First-principles data

At the HSE06-D3(BJ)//r2SCAN+rVV10 level, the ligand transfer F* + HI → I* + HF, which hands I to a top Al atom (originally bonded to 2 O and 2 F) on fluorinated α-Al2O3(0001) with 10.2×10¹⁴ F/cm² (1.37 nm^2 surface supercell) (remark: not checked against measurements; the starting site has a lower form) shows an E_ads of the reactant prior to reaction (more negative = stronger binding) of -0.37 eV, a ΔE (separated reactants → separated products) of 0.04 eV, an energy change from the separated reactants to the products as adsorbed, desorption not included of -0.06 eV and a desorption energy of the product molecule of 0.11 eV.

At the HSE06 on r2SCAN geometries level, an O atom (bonded to 3 In; 2.65 Å from the defect) at an O vacancy holding one H (charge -1; as H on metal; the missing O was bonded to 1 In, 2 Ga and 1 Zn; nearest metals Ga at 1.6 Å, Ga at 1.6 Å, Zn at 2.1 Å, In at 2.1 Å and In at 3.7 Å) in amorphous In-Ga-Zn oxide (In:Ga:Zn = 2:1:1) (remark: such values missed their lab check; a learned potential made the glass; it may ionize in a larger cell; metals trap two of the electrons, and in HSE06 such forms are almost never as stable as charge +1) shows a C_Q(¹⁷O) of -3.17 MHz.

At the r2SCAN+rVV10 level, a V_O–F pair near the amorphous Al2O3/1L WSe2 heterointerface (1.7 Å deep in a-Al2O3, measured from interface 1) (remark: one site in one model; not checked against measurements) shows an energy released on binding a free F atom, with the defect in charge state +1 both before and after of 7.09 eV, an energy released on binding a free F atom, with the defect in charge state 0 both before and after of 5.55 eV, an energy released on binding a free F atom, Fermi level at the valence band maximum of monolayer WSe2 of 6.99 eV, a ΔEb (positive if bound) vs. a free F atom, EF = (E_VBM + E_CBM)/2 of monolayer WSe2 of 6.28 eV and a binding energy of F relative to the free atom (positive = bound), Fermi energy at the conduction band edge of monolayer WSe2 of 5.58 eV.

At the r2SCAN+rVV10 level, the band of the in-plane vibration of H bonded to three Mo (mixed with the up-and-down vibration of H bonded to three Mo; 2 modes per cell) at the reacting site after the step BH3 → BH2* + H* on bare Mo(110) (1.1 nm² cell) (remark: not checked against measurements; the product may have lower forms) shows an IIR per cell (E ⊥ surface) of 0.3 km/mol.

At the r2SCAN + T-matrix and Boltzmann transport level, interstitial As in MgO (q = -1, defect density 1×10²⁰ cm⁻³, RTA at 300 K, without phonon-carrier scattering) (remark: this method missed its lab check on dopants that give free carriers; the defect's scattering is probably a little low) shows a frequency up to which the spectral thermal conductivity integrates to 50% of κ_lat of 6.3 THz and a Λph at 50% cumulative κph of 17 nm.

According to PBE0-D3(BJ)//ωB97X-D3(BJ), gaseous Ti(NMe2)3(SMe) (name: tris(dimethylamido)(methanethiolato)titanium) (remark: not checked against measurements) has an IE_v of 7.38 eV, an ionization energy (adiabatic) of 6.95 eV, an adiabatic electron affinity Eea of 0.73 eV and a negative-ion vertical detachment energy of 1.22 eV.

According to LAK on r2SCAN geometries, an O atom (bonded to 4 Zn; 2.67 Å from the defect) at an O vacancy holding two H (charge +2; as one H on metal and a hydroxyl; the missing O was bonded to 4 Zn; nearest metals Zn at 1.9 Å, Zn at 2.0 Å, Zn at 2.2 Å, Zn at 2.4 Å and Zn at 2.7 Å) in amorphous In-Zn oxide (In:Zn = 1:5) (remark: such values missed their lab check; a learned potential made the glass) has a C_Q(¹⁷O) of -3.12 MHz.

At the ωB97M-V//r2SCAN+rVV10 level, the etch reaction MgF2(s) + H2O(g) → MgF(OH)(g) + HF(g) of bulk solid phase of MgF2 (P42/mnm) (remark: only r2SCAN+rVV10 has a lab check's verdict) shows an overall reaction energy per atom removed of 4.82 eV.

At the PBE0-D3(BJ)/SMD//B3LYP-D4 level, the aqueous cleavage of the Si-O bond of Si(C(CH3)3)(OH)2-OSiH3 (a cluster model of a low-k film or a silane's monolayer) by acid hydrolysis with H3O⁺ (3 additional explicit H₂O, etchant at 1 mol L⁻¹, associative reaction path) (remark: this method missed its lab check; probably too high, as the hydronium must stay beside the bond) shows a Gibbs free energy of the reactant complex relative to the separated reactants at 25 °C of 22.3 kJ mol⁻¹, a G_rel of the 1st TS (Si–O formation with 2-fold H transfer, 25 °C, separated reactants as reference) of 105.2 kJ mol⁻¹, a ΔG(INT) vs. separated reactants (adduct, 25 °C) of 105.1 kJ mol⁻¹ and a G(product complex) − G(separated reactants) at 25 °C of 42.4 kJ mol⁻¹.

At the RPBE on rescaled rev-vdW-DF2 geometries level, Br_Mo defect at a depth of 2.3 Å in Mo/Si-terminated tetragonal MoSi2(110) (off-site relaxation of Br) (remark: the same calculation in rev-vdW-DF2 missed its lab check on pure metals; a host atom moved far off its site; metastable, as a structure with a displaced host atom lies over 1 eV lower) shows an E_sub (Br from HBr(g) − ½H2(g), Mo to Mo(s)) of 5.91 eV and a segregation energy relative to the equivalent site 4.6 Å below the surface (negative if this site is favored) of -1.92 eV.

According to G0W0@ωB97X-D3(BJ)//ωB97X-D3(BJ), gaseous Ir(hfac)(C2H4)2 (name: bis(ethylene)(hexafluoroacetylacetonato)iridium) (remark: not checked against measurements) has an ionization energy of occupied level 25, counted from the highest, degenerate levels grouped of 17.2 eV, an ionization energy of occupied level 26, counted from the highest, degenerate levels grouped of 17.7 eV, an ionization energy of occupied level 27, counted from the highest, degenerate levels grouped of 18.7 eV, an ionization energy of occupied level 28, counted from the highest, degenerate levels grouped of 18.7 eV, an ionization energy of occupied level 29, counted from the highest, degenerate levels grouped of 19.4 eV and an ionization energy of occupied level 30, counted from the highest, degenerate levels grouped of 19.8 eV.

According to rev-vdW-DF2, the band of the O-H stretch of OH bonded to Si (one mode per cell) at the reacting site after the step Hf-O-H* + TiCl4 → Hf-O-TiCl3* + HCl (earlier: HfCl4 binds at O-H and loses Cl as HCl, then H2O replaces the grafted group's Cl with OH, releasing HCl (three times)) on α-cristobalite SiO2(101) slab bearing 4.9 single silanols (≡Si-OH) per square nanometer of surface (supercell cross-section 1.6 nm²) (remark: the product may have lower forms) has a mean length of the bonds involved in the stretch of 0.973 Å.

At the HSE06 on r2SCAN+rVV10 geometries level, the monoclinic P21/c structure of ZrO2 doped with aluminum on 12.5% of the cation sites, compensated by vacancies on 3.12% of the O sites, the dopants being clustered on neighbouring sites (unstrained Zr28Al4O62 supercell) (remark: not checked against measurements) shows a HOMO energy relative to the polar Pca2_1 phase, anion-aligned of 0.06 eV and a CBO with respect to the polar Pca21 phase, aligned at the anions of 0.09 eV.

At the PBEsol ΔSCF on HSE06 geometries level, an N atom (bonded to 3 N at 1.52 to 1.54 Å; 0.2 Å from the defect's centre; 6.0 Å into the GaN from the interface at the Ga face (0001) of GaN) at a Ga vacancy (charge +3; 6.1 Å into the GaN from the interface at the Ga face (0001) of GaN) in a stack of Al2O3/GaN(0001) interface (remark: atoms' shifts narrowly missed their lab check; one small model of the interface; the glass has partly ordered; atoms move off their sites) shows a ΔBE(N 1s) vs. the interior average of defect-free GaN of 4.73 eV, an initial-state term of the N 1s XPS chemical shift, measured from the mean peak position within the GaN layer of the defect-free model of 4.67 eV and a final-state shift ΔE_fin(N 1s) relative to the defect-free GaN interior mean of 0.06 eV.

According to r2SCAN+rVV10//rev-vdW-DF2, the reaction Al(CH3CH(CH2)CH3)(Cp)* → Al(CH3CH(CH2)CH3)* + (Cp)* on Al-terminated NiAl(100) (remark: the same calculation in rev-vdW-DF2 missed its lab check; an adsorbate's ring lies on the surface, and has nearly left its metal; no saddle, as the path falls straight to the products) has a top of the proposed energy profile, referenced to the adsorbed reactant of 0.07 eV.

According to r2SCAN+rVV10, diamond(100)-(2×1), with one H on each dimer atom, after replacing 11.9 H per nm² by Cl (1.01 nm^2 surface supercell) (remark: from a provisional projection) has an average back-bond ICOHP to C before surface modification (bonds that stay intact, surface C that receives 1 added Cl) of -10.07 eV and a mean ICOHP of remaining carbon–carbon back bonds after the modification at surface C attached to 1 added Cl of -9.92 eV.